First-principles data

With r2SCAN, we obtain for tetragonal Mg₂CdF₆ (#136) a ρ of 4.17 g/cc, a formation energy with respect to competing phases of 33 meV per atom and a cohesive energy (E_coh) of 4.43 eV per atom. Calculations on monoclinic CaBAsO₅ (#14) with r2SCAN yield a ρ of 3.76 g/cc, a formation energy with respect to competing phases of 46 meV per atom and a cohesive energy (E_coh) of 5.50 eV per atom. Experimentally, CaBAsO5 (hexagonal) has a density of 3.7 g/cm³. With r2SCAN, we obtain for trigonal Zr₂₀Sb₁₂N₃Te (#162) a ρ of 7.68 g/cc, a formation energy with respect to competing phases of 32 meV per atom, a cohesive energy (E_coh) of 5.47 eV per atom and a density of states at the Fermi level of 0.40 per eV per atom. Calculations on tetragonal FeRh₂Zn (#123) with r2SCAN yield a ρ of 10.20 g/cc, a formation energy with respect to competing phases of -15 meV per atom, a cohesive energy (E_coh) of 4.65 eV per atom and a density of states at the Fermi level of 0.22 per eV per atom. With r2SCAN, we obtain for tetragonal Er₂₀Ru₅RhPt₅₄ (#79) a ρ of 17.96 g/cc, a formation energy with respect to competing phases of 48 meV per atom and a density of states at the Fermi level of 0.60 per eV per atom. Calculations on rhombohedral ScHf₂TaC₄ (#166) with r2SCAN yield a ρ of 10.76 g/cc, a formation energy with respect to competing phases of 73 meV per atom, a cohesive energy (E_coh) of 7.78 eV per atom and a density of states at the Fermi level of 0.15 per eV per atom. Calculations on orthorhombic K₂Mo₃O₁₀ (#62) with r2SCAN yield a ρ of 3.88 g/cc, a formation energy with respect to competing phases of 20 meV per atom and a cohesive energy (E_coh) of 5.33 eV per atom. When K2Mo3O10 (C2/c) is measured, the density is 3.6 g/cm³ (single crystal, experimental density, direct density measurement). With r2SCAN, we obtain for trigonal RhV₇S₁₄ (#147) a ρ of 3.96 g/cc, a formation energy with respect to competing phases of 52 meV per atom and a cohesive energy (E_coh) of 4.64 eV per atom. Calculations on tetragonal Zr₈Rh₄PdCu₃Sn₈ (#81) with r2SCAN yield a ρ of 7.98 g/cc, a cohesive energy (E_coh) of 5.29 eV per atom and a density of states at the Fermi level of 0.341 per eV per atom. With r²SCAN+U, we obtain for tetragonal CoTiTaO₆ (#102) a ρ of 6.86 g/cc. Calculations on orthorhombic CdBeS₂ (#33) with r²SCAN+rVV10 yield a ρ of 4.08 g/cc, a formation energy with respect to competing phases of 25 meV per atom and a cohesive energy (E_coh) of 3.83 eV per atom. With r²SCAN+rVV10, we obtain for rhombohedral CdSn₄Te₅ (#166) a ρ of 6.60 g/cc, a formation energy with respect to competing phases of 25 meV per atom, a cohesive energy (E_coh) of 3.08 eV per atom and a density of states at the Fermi level of 0.01 per eV per atom. With r2SCAN, we obtain for Pb2AlTaO6 (Fm-3m) a ρ of 9.88 g/cc and a cohesive energy (E_coh) of 5.85 eV per atom. With r2SCAN, we obtain for rhombohedral CsSc₂ThAsTe₃ (#160) a ρ of 6.12 g/cc, a cohesive energy (E_coh) of 4.51 eV per atom and a density of states at the Fermi level of 0.421 per eV per atom. With r2SCAN, we obtain for orthorhombic ScRh₃Ge₂ (#74) a ρ of 8.48 g/cc, a formation energy with respect to competing phases of 98 meV per atom, a cohesive energy (E_coh) of 5.43 eV per atom and a density of states at the Fermi level of 0.14 per eV per atom. With r²SCAN+rVV10, we obtain for rhombohedral Nb₂Pd₂Be₁₅ (#166) a ρ of 4.78 g/cc, a formation energy with respect to competing phases of 59 meV per atom, a cohesive energy (E_coh) of 4.49 eV per atom and a density of states at the Fermi level of 0.26 per eV per atom.